Relaxed structures from a DFT study of CH3 adsorbed on Al-terminated θ-CuAl2(001) precovered with 6.8 I per nm²

They can include metastable forms and reference structures, such as a clean host or a free molecule. Learned potentials proposed many of the starting structures, and made any amorphous part.

A slab (Al64CCu24H3I10), relaxed in rev-vdW-DF2 with the first 48 atoms held:
102
Lattice="12.0884 0 0 0 12.0884 0 0 0 22.5" pbc="T T F"
Al 3.979 0.957 6
Al 10.023 0.957 6
Al 0.957 2.065 6
Al 7.001 2.065 6
Al 5.088 3.979 6
Al 11.132 3.979 6
Al 2.065 5.088 6
Al 8.11 5.088 6
Al 3.979 7.001 6
Al 10.023 7.001 6
Al 0.957 8.11 6
Al 7.001 8.11 6
Al 5.088 10.023 6
Al 11.132 10.023 6
Al 2.065 11.132 6
Al 8.11 11.132 6
Cu 0 0 7.218
Cu 6.044 0 7.218
Cu 3.022 3.022 7.218
Cu 9.066 3.022 7.218
Cu 0 6.044 7.218
Cu 6.044 6.044 7.218
Cu 3.022 9.066 7.218
Cu 9.066 9.066 7.218
Al 2.065 0.957 8.435
Al 8.11 0.957 8.435
Al 5.088 2.065 8.435
Al 11.132 2.065 8.435
Al 0.957 3.979 8.435
Al 7.001 3.979 8.435
Al 3.979 5.088 8.435
Al 10.023 5.088 8.435
Al 2.065 7.001 8.435
Al 8.11 7.001 8.435
Al 5.088 8.11 8.435
Al 11.132 8.11 8.435
Al 0.957 10.023 8.435
Al 7.001 10.023 8.435
Al 3.979 11.132 8.435
Al 10.023 11.132 8.435
Cu 0 0 9.653
Cu 6.044 0 9.653
Cu 3.022 3.022 9.653
Cu 9.066 3.022 9.653
Cu 0 6.044 9.653
Cu 6.044 6.044 9.653
Cu 3.022 9.066 9.653
Cu 9.066 9.066 9.653
Al 9.956 0.898 10.73
Al 0.947 2.063 10.675
Al 11.111 4 10.697
Al 2.143 5.159 10.723
Al 3.931 0.928 10.828
Al 5.113 3.959 10.836
Al 8.129 5.076 10.82
Al 10.002 6.903 10.796
Al 6.979 8.121 10.823
Al 5.102 10.046 10.822
Al 11.135 10.009 10.847
Al 2.036 11.175 10.775
Al 7.03 2.011 10.886
Al 4.024 7.08 10.905
Al 0.995 8.158 10.852
Al 8.062 11.072 10.863
Cu 11.95 0.057 12.143
Cu 9.106 2.943 12.141
Cu 2.924 3.071 12.095
Cu 0.139 6.008 12.137
Cu 6.102 6.085 12.145
Cu 9.039 8.879 12.139
Cu 3.085 9.255 12.19
Cu 6.045 12.067 12.201
Al 11.217 8.111 12.955
Al 9.774 11.114 13.041
Al 5.011 2.099 13.051
Al 6.992 3.991 13.082
Al 2.233 7.094 13.117
Al 4.132 5.041 13.204
Al 0.966 2.004 13.305
Al 11.062 4.058 13.309
Al 7.072 9.95 13.287
Al 5.099 8.053 13.389
Al 1.479 10.753 13.404
Al 7.704 1.287 13.629
Al 7.89 7.094 13.566
Al 10.472 1.475 13.721
Al 1.558 4.576 13.686
Al 4.511 10.775 13.656
I 9.7 5.377 15.09
I 2.331 0.711 15.156
I 0.104 9.265 15.231
I 5.035 3.985 15.524
I 3.432 7.512 15.539
I 8.675 10.461 15.458
C 7.41 1.623 15.579
H 6.359 1.445 15.84
H 7.682 2.657 15.837
I 7.03 7.322 16.093
H 8.027 0.952 16.183
I 4.99 10.827 16.242
I 10.851 1.428 16.29
I 1.27 4.538 16.266

A slab (Al64CCu24H3I10), relaxed in rev-vdW-DF2 with the first 48 atoms held:
102
Lattice="12.0884 0 0 0 12.0884 0 0 0 22.5" pbc="T T F"
Al 3.979 0.957 6
Al 10.023 0.957 6
Al 0.957 2.065 6
Al 7.001 2.065 6
Al 5.088 3.979 6
Al 11.132 3.979 6
Al 2.065 5.088 6
Al 8.11 5.088 6
Al 3.979 7.001 6
Al 10.023 7.001 6
Al 0.957 8.11 6
Al 7.001 8.11 6
Al 5.088 10.023 6
Al 11.132 10.023 6
Al 2.065 11.132 6
Al 8.11 11.132 6
Cu 0 0 7.218
Cu 6.044 0 7.218
Cu 3.022 3.022 7.218
Cu 9.066 3.022 7.218
Cu 0 6.044 7.218
Cu 6.044 6.044 7.218
Cu 3.022 9.066 7.218
Cu 9.066 9.066 7.218
Al 2.065 0.957 8.435
Al 8.11 0.957 8.435
Al 5.088 2.065 8.435
Al 11.132 2.065 8.435
Al 0.957 3.979 8.435
Al 7.001 3.979 8.435
Al 3.979 5.088 8.435
Al 10.023 5.088 8.435
Al 2.065 7.001 8.435
Al 8.11 7.001 8.435
Al 5.088 8.11 8.435
Al 11.132 8.11 8.435
Al 0.957 10.023 8.435
Al 7.001 10.023 8.435
Al 3.979 11.132 8.435
Al 10.023 11.132 8.435
Cu 0 0 9.653
Cu 6.044 0 9.653
Cu 3.022 3.022 9.653
Cu 9.066 3.022 9.653
Cu 0 6.044 9.653
Cu 6.044 6.044 9.653
Cu 3.022 9.066 9.653
Cu 9.066 9.066 9.653
Al 3.922 0.905 10.692
Al 8.15 5.138 10.71
Al 10.012 0.953 10.806
Al 0.948 2.047 10.783
Al 0.931 8.158 10.784
Al 2.043 11.145 10.845
Al 6.969 2.085 10.858
Al 5.09 3.957 10.878
Al 11.134 3.989 10.853
Al 2.069 5.122 10.868
Al 3.976 7.018 10.872
Al 10.036 7.035 10.92
Al 6.988 8.11 10.917
Al 5.076 10.024 10.858
Al 11.126 10.05 10.927
Al 8.118 11.123 10.865
Cu 12.076 0.07 12.147
Cu 2.959 3.002 12.086
Cu 9.064 3.027 12.1
Cu 0.027 6.112 12.134
Cu 6.034 6.054 12.098
Cu 6.021 12.084 12.097
Cu 3.002 9.128 12.162
Cu 9.051 9.079 12.174
Al 0.751 3.738 13.03
Al 8.137 0.874 13.116
Al 3.918 5.156 13.071
Al 4.721 1.735 13.189
Al 7.363 4.376 13.245
Al 10.006 5.116 13.227
Al 5.088 8.159 13.236
Al 6.967 10.055 13.236
Al 11.073 8.149 13.324
Al 0.946 10.153 13.276
Al 1.966 1.062 13.433
Al 4.021 11.082 13.394
Al 10.745 1.782 13.52
Al 1.661 7.506 13.495
Al 10.082 11.041 13.487
Al 8.041 7.104 13.553
C 3.506 4.909 14.98
I 6.307 2.727 15.18
H 3.738 3.861 15.205
H 2.445 5.049 15.204
I 11.829 4.732 15.302
H 4.088 5.564 15.636
I 11.865 10.804 15.637
I 7.899 10.9 15.586
I 6.177 7.333 15.666
I 9.912 7.659 15.744
I 1.964 1.762 15.947
I 9.925 1.861 16.035
I 1.952 7.755 16.047
I 4.255 10.828 15.951

A slab (Al64CCu24H3I10), relaxed in rev-vdW-DF2 with the first 48 atoms held:
102
Lattice="12.0884 0 0 0 12.0884 0 0 0 22.5" pbc="T T F"
Al 3.979 0.957 6
Al 10.023 0.957 6
Al 0.957 2.065 6
Al 7.001 2.065 6
Al 5.088 3.979 6
Al 11.132 3.979 6
Al 2.065 5.088 6
Al 8.11 5.088 6
Al 3.979 7.001 6
Al 10.023 7.001 6
Al 0.957 8.11 6
Al 7.001 8.11 6
Al 5.088 10.023 6
Al 11.132 10.023 6
Al 2.065 11.132 6
Al 8.11 11.132 6
Cu 0 0 7.218
Cu 6.044 0 7.218
Cu 3.022 3.022 7.218
Cu 9.066 3.022 7.218
Cu 0 6.044 7.218
Cu 6.044 6.044 7.218
Cu 3.022 9.066 7.218
Cu 9.066 9.066 7.218
Al 2.065 0.957 8.435
Al 8.11 0.957 8.435
Al 5.088 2.065 8.435
Al 11.132 2.065 8.435
Al 0.957 3.979 8.435
Al 7.001 3.979 8.435
Al 3.979 5.088 8.435
Al 10.023 5.088 8.435
Al 2.065 7.001 8.435
Al 8.11 7.001 8.435
Al 5.088 8.11 8.435
Al 11.132 8.11 8.435
Al 0.957 10.023 8.435
Al 7.001 10.023 8.435
Al 3.979 11.132 8.435
Al 10.023 11.132 8.435
Cu 0 0 9.653
Cu 6.044 0 9.653
Cu 3.022 3.022 9.653
Cu 9.066 3.022 9.653
Cu 0 6.044 9.653
Cu 6.044 6.044 9.653
Cu 3.022 9.066 9.653
Cu 9.066 9.066 9.653
Al 3.888 0.856 10.695
Al 11.196 3.918 10.692
Al 3.931 6.948 10.705
Al 11.196 9.946 10.665
Al 6.924 2.114 10.796
Al 8.177 5.121 10.801
Al 6.919 8.168 10.785
Al 8.196 11.191 10.781
Al 10.092 0.97 10.937
Al 1.008 2.083 10.912
Al 5.048 3.992 10.892
Al 2.017 5.109 10.943
Al 10.056 7.005 10.876
Al 0.987 8.12 10.882
Al 5.01 10.025 10.932
Al 1.99 11.095 10.962
Cu 9.09 2.981 12.095
Cu 6.037 6.015 12.082
Cu 12.08 6.145 12.121
Cu 9.093 9.035 12.059
Cu 6.03 12.042 12.077
Cu 0.054 0.145 12.227
Cu 3.009 3.142 12.173
Cu 2.953 9.148 12.244
Al 7.961 1.074 13.13
Al 4.784 1.785 13.116
Al 7.123 4.074 13.136
Al 8.049 7.061 13.076
Al 7.129 10.109 13.083
Al 10.397 10.822 13.098
Al 10.411 4.757 13.154
Al 4.656 7.72 13.209
Al 2.022 6.976 13.297
Al 2.104 1.056 13.37
Al 4.085 5.069 13.439
Al 11.116 8.159 13.379
Al 4.023 11.162 13.43
Al 11.122 2.119 13.473
Al 1.018 4.052 13.472
Al 1.072 10.261 13.597
I 6.502 8.336 15.12
I 8.717 11.41 15.139
I 6.408 2.267 15.233
I 8.734 5.286 15.202
C 1.107 10.505 15.573
I 1.06 5.784 15.65
I 2.229 2.089 15.79
H 0.091 10.777 15.897
H 1.794 11.286 15.915
I 4.71 5.271 16.025
I 10.44 8.308 15.972
I 4.607 11.111 16.016
I 10.594 2.158 16.071
H 1.381 9.557 16.064

A slab (Al64CCu24H3I10), relaxed in rev-vdW-DF2 with the first 48 atoms held:
102
Lattice="12.0884 0 0 0 12.0884 0 0 0 22.5" pbc="T T F"
Al 3.979 0.957 6
Al 10.023 0.957 6
Al 0.957 2.065 6
Al 7.001 2.065 6
Al 5.088 3.979 6
Al 11.132 3.979 6
Al 2.065 5.088 6
Al 8.11 5.088 6
Al 3.979 7.001 6
Al 10.023 7.001 6
Al 0.957 8.11 6
Al 7.001 8.11 6
Al 5.088 10.023 6
Al 11.132 10.023 6
Al 2.065 11.132 6
Al 8.11 11.132 6
Cu 0 0 7.218
Cu 6.044 0 7.218
Cu 3.022 3.022 7.218
Cu 9.066 3.022 7.218
Cu 0 6.044 7.218
Cu 6.044 6.044 7.218
Cu 3.022 9.066 7.218
Cu 9.066 9.066 7.218
Al 2.065 0.957 8.435
Al 8.11 0.957 8.435
Al 5.088 2.065 8.435
Al 11.132 2.065 8.435
Al 0.957 3.979 8.435
Al 7.001 3.979 8.435
Al 3.979 5.088 8.435
Al 10.023 5.088 8.435
Al 2.065 7.001 8.435
Al 8.11 7.001 8.435
Al 5.088 8.11 8.435
Al 11.132 8.11 8.435
Al 0.957 10.023 8.435
Al 7.001 10.023 8.435
Al 3.979 11.132 8.435
Al 10.023 11.132 8.435
Cu 0 0 9.653
Cu 6.044 0 9.653
Cu 3.022 3.022 9.653
Cu 9.066 3.022 9.653
Cu 0 6.044 9.653
Cu 6.044 6.044 9.653
Cu 3.022 9.066 9.653
Cu 9.066 9.066 9.653
Al 6.947 2.122 10.71
Al 11.22 9.954 10.738
Al 8.206 11.23 10.75
Al 3.915 0.91 10.829
Al 0.933 2.057 10.835
Al 3.955 6.995 10.833
Al 9.973 6.964 10.755
Al 2.045 11.092 10.846
Al 10.059 1.019 10.914
Al 5.049 3.983 10.941
Al 11.115 3.971 10.889
Al 2.033 5.095 10.88
Al 8.056 5.088 10.897
Al 0.984 8.099 10.903
Al 6.986 8.084 10.872
Al 5.043 10.028 10.853
Cu 12.074 0.006 12.132
Cu 5.973 0.053 12.094
Cu 2.961 2.974 12.103
Cu 9.005 3.03 12.098
Cu 11.973 6.085 12.125
Cu 9.109 9.013 12.072
Cu 5.943 6.064 12.179
Cu 3.054 9.024 12.221
Al 6.965 10.076 12.829
Al 10.064 11.033 12.988
Al 0.941 3.983 13.204
Al 1.968 6.824 13.23
Al 7.657 1.365 13.273
Al 4.978 2.06 13.299
Al 11.137 2.135 13.282
Al 6.979 4.029 13.324
Al 9.949 5.006 13.28
Al 3.983 11.211 13.339
Al 1.945 1.059 13.38
Al 3.936 4.914 13.351
Al 7.945 6.912 13.384
Al 1.282 10.391 13.412
Al 10.589 7.649 13.502
Al 4.538 7.599 13.688
I 7.037 8.906 15.127
C 1.058 9.833 15.287
I 8.993 12.085 15.252
H 1.068 8.743 15.414
I 1.211 5.344 15.517
I 4.275 3.3 15.622
I 10.23 3.51 15.565
I 7.229 5.305 15.716
H 0.143 10.238 15.739
H 1.929 10.241 15.824
I 1.069 1.227 15.856
I 4.683 11.553 15.857
I 10.437 7.814 16.087
I 3.936 7.572 16.251

A slab (Al64Cu24I10), relaxed in rev-vdW-DF2 with the first 48 atoms held:
98
Lattice="12.0884 0 0 0 12.0884 0 0 0 22.5" pbc="T T F"
Al 3.979 0.957 6
Al 10.023 0.957 6
Al 0.957 2.065 6
Al 7.001 2.065 6
Al 5.088 3.979 6
Al 11.132 3.979 6
Al 2.065 5.088 6
Al 8.11 5.088 6
Al 3.979 7.001 6
Al 10.023 7.001 6
Al 0.957 8.11 6
Al 7.001 8.11 6
Al 5.088 10.023 6
Al 11.132 10.023 6
Al 2.065 11.132 6
Al 8.11 11.132 6
Cu 0 0 7.218
Cu 6.044 0 7.218
Cu 3.022 3.022 7.218
Cu 9.066 3.022 7.218
Cu 0 6.044 7.218
Cu 6.044 6.044 7.218
Cu 3.022 9.066 7.218
Cu 9.066 9.066 7.218
Al 2.065 0.957 8.435
Al 8.11 0.957 8.435
Al 5.088 2.065 8.435
Al 11.132 2.065 8.435
Al 0.957 3.979 8.435
Al 7.001 3.979 8.435
Al 3.979 5.088 8.435
Al 10.023 5.088 8.435
Al 2.065 7.001 8.435
Al 8.11 7.001 8.435
Al 5.088 8.11 8.435
Al 11.132 8.11 8.435
Al 0.957 10.023 8.435
Al 7.001 10.023 8.435
Al 3.979 11.132 8.435
Al 10.023 11.132 8.435
Cu 0 0 9.653
Cu 6.044 0 9.653
Cu 3.022 3.022 9.653
Cu 9.066 3.022 9.653
Cu 0 6.044 9.653
Cu 6.044 6.044 9.653
Cu 3.022 9.066 9.653
Cu 9.066 9.066 9.653
Al 9.959 0.916 10.739
Al 0.952 2.046 10.7
Al 11.136 3.998 10.699
Al 2.131 5.128 10.74
Al 3.881 0.886 10.764
Al 6.984 2.085 10.813
Al 5.104 3.961 10.813
Al 8.207 5.157 10.765
Al 10.098 6.988 10.806
Al 6.992 8.127 10.809
Al 5.097 10.005 10.808
Al 1.99 11.143 10.806
Al 3.999 7.073 10.869
Al 0.961 8.15 10.88
Al 11.128 9.984 10.88
Al 8.091 11.059 10.868
Cu 2.947 3.019 12.122
Cu 9.142 3.024 12.121
Cu 6.115 6.107 12.135
Cu 5.976 12.026 12.134
Cu 11.948 0.037 12.152
Cu 0.144 6.007 12.151
Cu 9.062 8.889 12.198
Cu 3.028 9.243 12.198
Al 8.046 0.88 12.969
Al 4.978 1.975 13.01
Al 7.113 4.067 13.01
Al 4.046 5.163 12.972
Al 2.15 7.144 13.192
Al 9.941 10.988 13.193
Al 0.988 1.976 13.337
Al 11.104 4.066 13.336
Al 5.036 8.113 13.309
Al 7.053 10.019 13.308
Al 10.747 7.509 13.42
Al 1.347 10.626 13.425
Al 7.678 7.297 13.597
Al 4.411 10.836 13.595
Al 10.453 1.516 13.739
Al 1.638 4.528 13.741
I 6.034 3.034 15.3
I 10.217 5.543 15.341
I 12.085 9.068 15.262
I 1.863 0.502 15.351
I 3.559 7.445 15.558
I 8.525 10.694 15.557
I 7.167 7.186 16.162
I 4.922 10.955 16.158
I 10.262 1.842 16.308
I 1.817 4.208 16.311
